Calculated properties

## Cl at the symmetric Σ11 (332)[11̄0] tilt GB in face-centered cubic Cu, Cu-site substitution, solute areal density 3.34 nm⁻²
PBEsol + Landauer transport results
remark: the same calculation in r2SCAN missed its lab check on pure metals' clean boundaries; the solute changed the boundary's structure; may not be converged
increase in resistance-area product over the clean boundary: 0.312 fΩ m²
RA: 0.494 fΩ m²
mean electron reflectivity: 35.7 %
area-normalized Landauer conductance: 0.7222 ×10¹⁵ S/m²

## bcc Mo Σ5 (310)[001] symmetrical tilt grain boundary containing H, at interstitial sites, 3.19 atoms nm⁻² of solute
LAK + Landauer transport results
remark: the same calculation in r2SCAN missed its lab check on pure metals' clean boundaries
increase in resistance-area product over the clean boundary: 0.053 fΩ m²
RA: 0.756 fΩ m²
mean electron reflectivity: 47.3 %
area-normalized Landauer conductance: 0.6249 ×10¹⁵ S/m²